Calculated properties

* decomposition of surface-bound C2H5 to surface-bound C2H4 and hydrogen adatom on Mo(111): RPBE//rev-vdW-DF2 (remark: not checked against measurements) reaction energy with each species adsorbed separately -0.29 eV
* decomposition of surface-bound CH2C(C)CH2 to surface-bound CH2C(C)CH and hydrogen adatom on Ru(0001): optB88-vdW//rev-vdW-DF2 (remark: not checked against measurements) reaction energy with each species adsorbed separately 0.21 eV